compound & case & theory & remark & ΔE, separated reactants → adsorbed products [eV] & reaction energy to the fully separated products, referenced to the separated reactants [eV] \\
\hline
OH-terminated amorphous SiO$_2$ (4.1 OH nm⁻²) & reaction [C2H3O2]* + Mo(MeCp)(CO)2(NO) → [C2H3O2]Mo(MeCp)(CO)(NO)* + CO (Mo(MeCp)(CO)2(NO) = dicarbonyl(methylcyclopentadienyl)(nitrosyl)molybdenum) at a full inhibitor layer of acetic acid (bound by AcOH + OH* → C2H3O2* + H2O; 3.4 per nm²), lateral cell area: 1.45 nm² & rev-vdW-DF2//r2SCAN+rVV10 & not checked against measurements; one patch of a glass that a learned potential made; the slab has a lower form & 0.81 & 1.00 \\